Computed values

According to r2SCAN meta-GGA, ZnGaAlGeN4 (space group P21) has a magnetic moment of 0.00 μB/atom.